First-principles data

When an O atom (bonded to 1 Ga and 3 Zn; 3.86 Å from the defect) at an O vacancy holding two H (charge 0; as two H on metals; the missing O was bonded to 1 Ga and 3 Zn; nearest metals Zn at 1.6 Å, Ga at 2.0 Å, Zn at 2.2 Å, Zn at 2.3 Å and Ga at 3.3 Å) in amorphous gallium-zinc oxide (1:5 Ga:Zn) is calculated with DFT (r2SCAN) (remark: not checked against measurements; a learned potential made the glass; with the core hole its sign may differ), the O 1s XPS binding energy shift (initial-state approximation) referenced to the mean of all O sites in the defect-free film is 0.32 eV and the O 1s binding energy shift in the initial-state approximation, relative to the same atom without the defect is -0.05 eV.
We ran DFT (r2SCAN) on an O atom (bonded to 2 In and 1 Zn; to 3 In and 1 Zn without the defect; 3.85 Å from the defect) at an O vacancy (charge 0; the missing O was bonded to 3 In; nearest metals In at 2.1 Å, In at 2.2 Å, In at 2.8 Å, In at 3.6 Å and In at 3.6 Å) in a-InGaZnO (In:Ga:Zn = 10:1:1) (remark: not checked against measurements; a learned potential made the glass; it may ionize in a larger cell; includes a lasting rearrangement of the glass; with the core hole its sign may differ) and found that its O 1s XPS binding energy shift (initial-state approximation) referenced to the mean of all O sites in the defect-free film is -0.43 eV and its O 1s binding energy shift in the initial-state approximation, relative to the same atom without the defect is -0.53 eV.
We ran DFT (r2SCAN) on an O atom (bonded to 3 In and 1 Zn; 3.29 Å from the defect) at an O vacancy holding one H (charge +1; as H on metal; the missing O was bonded to 1 In and 3 Zn; nearest metals Zn at 1.7 Å, In at 1.9 Å, Zn at 2.2 Å, Zn at 2.7 Å and In at 3.3 Å) in amorphous In-Zn oxide (In:Zn = 1:2) (remark: not checked against measurements; a learned potential made the glass; without the cell's charged background, about 0.2 eV higher per unit of positive charge; with the core hole its sign may differ) and found that its O 1s XPS binding energy shift (initial-state approximation) referenced to the mean of all O sites in the defect-free film is 0.20 eV and its O 1s binding energy shift in the initial-state approximation, relative to the same atom without the defect is -0.02 eV.
We ran DFT (r2SCAN) on an O atom (bonded to 3 In and 1 Zn; 2.90 Å from the defect) at an O vacancy holding one H (charge +1; as H on metal; the missing O was bonded to 4 In; nearest metals In at 2.0 Å, In at 2.3 Å, In at 2.5 Å, In at 2.9 Å and Zn at 3.4 Å) in amorphous indium-zinc oxide (5:1 In:Zn) (remark: not checked against measurements; a learned potential made the glass; without the cell's charged background, about 0.2 eV higher per unit of positive charge; with the core hole its sign may differ) and found that its O 1s XPS binding energy shift (initial-state approximation) referenced to the mean of all O sites in the defect-free film is 0.04 eV and its O 1s binding energy shift in the initial-state approximation, relative to the same atom without the defect is 0.16 eV.
We ran DFT (r2SCAN) on an O atom (neighbours Zn at 1.90 Å (which has 5 O), Zn at 2.00 Å (4 O), In at 2.13 Å (5 O); 2.42 Å from the defect) at an O vacancy with one H 2.4 Å away (charge -1; as H on metal; the missing O was bonded to 2 Ga and 1 Zn; the metals nearest to the vacant site are Zn at 1.4 Å, Ga at 1.4 Å, Ga at 2.0 Å, Zn at 3.4 Å and Zn at 3.7 Å) in amorphous InGaZnO<sub>4</sub> generated with a cooling rate of 3 K/ps (remark: not checked against measurements; a learned potential made the glass; it may ionize in a larger cell; metals trap two of the electrons, and in HSE06 such forms are almost never as stable as charge +1; without the cell's charged background, about 0.2 eV higher per unit of positive charge; with the core hole its sign may differ) and found that its O 1s XPS binding energy shift (initial-state approximation) referenced to the mean of all O sites in the defect-free film is -0.90 eV and its O 1s binding energy shift in the initial-state approximation, relative to the same atom without the defect is -0.55 eV.
When an O atom (bonded to 2 In and 1 Ga; 3.31 Å from the defect) at an O vacancy (charge +2; the missing O was bonded to 2 In and 1 Ga; nearest metals In at 2.0 Å, Ga at 2.1 Å, In at 2.7 Å, Zn at 3.1 Å and Ga at 3.1 Å) in a-InGaZnO (In:Ga:Zn = 4:1:1) is calculated with DFT (r2SCAN) (remark: not checked against measurements; a learned potential made the glass; without the cell's charged background, about 0.2 eV higher per unit of positive charge; with the core hole its sign may differ), the O 1s XPS binding energy shift (initial-state approximation) referenced to the mean of all O sites in the defect-free film is 0.28 eV and the O 1s binding energy shift in the initial-state approximation, relative to the same atom without the defect is -0.17 eV.
When an O atom (bonded to 3 In and 1 Ga; 2.47 Å from the defect) at an O vacancy holding one H (charge +1; as H on metal; the missing O was bonded to 2 In and 1 Ga; nearest metals Ga at 2.0 Å, In at 2.1 Å, In at 2.2 Å, In at 3.4 Å and In at 3.6 Å) in amorphous indium-gallium oxide (2:1 In:Ga) is calculated with DFT (r2SCAN) (remark: not checked against measurements; a learned potential made the glass; includes a lasting rearrangement of the glass; without the cell's charged background, about 0.2 eV higher per unit of positive charge; with the core hole its sign may differ), the O 1s XPS binding energy shift (initial-state approximation) referenced to the mean of all O sites in the defect-free film is 0.33 eV and the O 1s binding energy shift in the initial-state approximation, relative to the same atom without the defect is 0.32 eV.
We ran DFT (r2SCAN) on an O atom (bonded to 1 Ga and 3 Zn; 3.60 Å from the defect) at an O vacancy holding two H (charge +2; as one H on metal and a hydroxyl; the missing O was bonded to 2 Ga and 1 Zn; nearest metals Zn at 1.7 Å, Ga at 1.8 Å, Ga at 3.0 Å, Ga at 3.1 Å and Ga at 3.6 Å) in amorphous gallium-zinc oxide (1:1 Ga:Zn) (remark: not checked against measurements; a learned potential made the glass; includes a lasting rearrangement of the glass; without the cell's charged background, about 0.2 eV higher per unit of positive charge; with the core hole its sign may differ) and found that its O 1s XPS binding energy shift (initial-state approximation) referenced to the mean of all O sites in the defect-free film is 1.04 eV and its O 1s binding energy shift in the initial-state approximation, relative to the same atom without the defect is 0.44 eV.